DFT results

An Au substitutional on Si in 4H-silicon carbide (lowest-energy configuration for each charge state) was studied in r²SCAN (remark: not checked against measurements), where its relaxation volume (charge +1, Fermi level at the valence band top) equals 8.4 Å³, its relaxation volume (charge +1, Fermi level at the conduction band bottom) equals 8.7 Å³, its slope of the formation energy with tensile biaxial strain in the (001) plane (charge +1, Fermi level at the valence band top) equals -215 meV/%, its slope of the formation energy with tensile strain under uniaxial stress along [100] (charge +1, Fermi level at the valence band top, minimum over orientations) equals -131 meV/% and its slope of the formation energy with tensile strain under uniaxial stress along [100] (charge +1, Fermi level at the valence band top, maximum over orientations) equals -63 meV/%.
Within HSE06, a Sr substitutional on Hf in ferroelectric orthorhombic hafnium dioxide (lowest-energy configuration for each charge state) (remark: not checked against measurements) is found to have a relaxation volume (charge -2, Fermi level at the valence band top) of 14.9 Å³, a relaxation volume (charge -2, Fermi level at the conduction band bottom) of 12.1 Å³, a slope of the formation energy with tensile biaxial strain in the (001) plane (charge -2, Fermi level at the valence band top) of -269 meV/% and a slope of the formation energy with tensile strain under uniaxial stress along [100] (charge -2, Fermi level at the valence band top) of -37 meV/%.